[r2SCAN] NbCoSn (space group F-43m): K_0 = 169 GPa
[r2SCAN+rVV10] BaAu2S2 (barium gold sulfide) (space group I41/amd): K_0 = 42 GPa
[r2SCAN+rVV10] CsAuSiTe3 (space group P213): K_0 = 18 GPa
[r2SCAN] ZnGa3Al2As6 (zinc gallium aluminum arsenide) (space group P31m): K_0 = 71 GPa
[r2SCAN] BaSr3Si2O8 (space group P21): K_0 = 88 GPa
[r2SCAN+U] GdCuO2 (gadolinium copper oxide) (space group R-3m): K_0 = 121 GPa
[r2SCAN+rVV10] Nb2SiTe4 (space group P-1): K_0 = 41 GPa
[r2SCAN] ZnAl4As4S (space group R3m): K_0 = 75 GPa
[r2SCAN+rVV10] TiGeTe (space group P4/nmm): K_0 = 52 GPa
[r2SCAN] Sc4NbN5 (scandium niobium nitride) (space group I4/m): K_0 = 237 GPa
[r2SCAN] beta-Ga2O3 (space group C2/m): K_0 = 182 GPa; vs expt.: bulk modulus 202 GPa (β)
[r2SCAN] HgMo6S8 (space group R-3): K_0 = 70 GPa
[r2SCAN] intermetallic HoScNi (space group Pnma): K_0 = 74 GPa
[r2SCAN] YZr2Pt2AuSb4 (space group I-42d): K_0 = 116 GPa
[r2SCAN] RuPt2P6 (space group P-31m): K_0 = 172 GPa
[r2SCAN] Mg2W3O8 (space group P63mc): K_0 = 187 GPa